First-principles data

The reaction [C2H5S2]* + HfCl4 → Cl* + [C2H5S2]HfCl3 at a full inhibitor layer of 1,2-ethanedithiol (bound by ethanedithiol + OH* → C2H5S2* + H2O; 3.3 per nm²) on amorphous HfO2 with 6.7×10¹⁴ OH/cm² (1.19 nm² cell, gas at 10 Pa) was studied in transition-state theory on HSE06-D3(BJ)//r²SCAN+rVV10 (remark: not checked against measurements; one patch of a glass that a learned potential made; the separated products may be too high; with estimated vibrations), where its Arrhenius desorption energy E_des of the gaseous product, T = 250 °C equals 1.58 eV and its log10 of the rate coefficient for desorption of the gaseous product in s⁻¹ at 250 °C equals 4.9.

The reaction [C7H17NO2Si]H* + Ru(EtCp)2 → [C7H17NO2Si]Ru(EtCp)* + EtCpH (Ru(EtCp)2 = bis(ethylcyclopentadienyl)ruthenium) at a full inhibitor layer of (3-aminopropyl)triethoxysilane (bound by APTES + H* → SiC7H18NO2* + C2H6O; 0.7 per nm²) on methylated amorphous SiO2 (a model of SiOCH), with 2.8 Si-CH3 and 1.4 OH per nm² (1.45 nm² cell, gas at 10 Pa) was studied in transition-state theory on r²SCAN+rVV10 (remark: not checked against measurements; one patch of a glass that a learned potential made; the separated products may be too high; the slab may have a lower form; with estimated vibrations), where its Arrhenius desorption energy E_des of the gaseous product, T = 250 °C equals 0.92 eV, its base-10 logarithm of the Arrhenius A factor for release of the gaseous product from the surface, in s⁻¹, at 250 °C equals 19.2 and its log10 of the rate coefficient for desorption of the gaseous product in s⁻¹ at 250 °C equals 10.4.